Calculated properties

r2SCAN meta-GGA run on cubic gallium antimonide (GaSb) [F-43m, no. 216], zinc interstitial at the Ga-core 30-degree Shockley partial, Burgers vector 1/6⟨112⟩, line along ⟨110⟩, glide plane (111), core structure: glide set, with its core atoms paired along the line, one defect per 17.3 Å of line finished: distance from Zn to its nearest atom (at the core, charge 0) = 2.61 Å, Löwdin charge of Zn (at the core, charge 0) = 1.17 e, distance of its best site from the core's centre (charge 0) = 3.5 Å, excess Voronoi volume of its best site in the clean core (charge 0) = 3.2 %